DFT results

Calculations on Ni substituting for In in bixbyite In2O3 (charge 0, spin 1/2, on the In site with 6 O at a mean 2.18 Å, about Ci symmetry, nucleus: Ni with 6 O at 1.96 to 2.18 Å, part of the defect and with the most spin) with DD-PBE0 on HSE06 geometries (remark: transition-metal guests' couplings missed their lab check; the orbital term is left out, and may be large) yield a ⁶¹Ni anisotropic hyperfine interaction constant b (A∥ = a + 2b) of -65.7 MHz.
Calculations on Ni substituting for Ga in wurtzite GaN (space group No. 186) (charge 0, spin 3/2, about C3v symmetry, nucleus: Ni with 4 N at 1.94 to 1.95 Å, part of the defect and with the most spin) with DFT-HSE06 (remark: transition-metal guests' couplings missed their lab check; the orbital term is left out, and may be large) yield a ⁶¹Ni anisotropic hyperfine interaction constant b (A∥ = a + 2b) of 0.80 MHz.